{"compound": "BiIn₂LaO₆", "space_group": "Pmn2₁, No. 31", "method": "HSE06", "calculated least direct gap [eV]": 4.02, "calculated band gap with spin-orbit coupling [eV]": 3.67, "density [g/cm³]": 8.09, "energy above competing phases [meV/atom]": 60}
{"compound": "Ba3AlO3NHF", "space_group": "P212121", "method": "HSE06", "calculated band gap [eV]": 4.94}
{"compound": "AlPd₅Si", "space_group": "P4/mmm, No. 123", "method": "r2SCAN", "formation energy [eV/atom]": -0.68}
{"compound": "Cd₄HgSe₄Te₂Zn", "space_group": "C2, No. 5", "method": "r2SCAN+rVV10", "volume [Å³/atom]": 29.3}
{"compound": "As₃Cu₂Zr₂", "space_group": "R3̄m, No. 166", "method": "r2SCAN", "shear modulus [GPa]": 50, "Young's modulus [GPa]": 131}
{"compound": "Mg3Hf4TiN8", "space_group": "P-4m2", "method": "revTPSS", "net magnetic moment [μB/atom]": 0.00}
{"compound": "double perovskite La₂MgO₆Ti", "method": "r2SCAN+U", "shear modulus [GPa]": 91, "Young's modulus [GPa]": 228}
{"compound": "AlB₃MgO₉Sr₂", "space_group": "P6₃/m, No. 176", "method": "DD-r2SCANH with spin-orbit coupling", "excess of the least direct gap over the band gap by DD-r2SCANH [eV]": 0.27}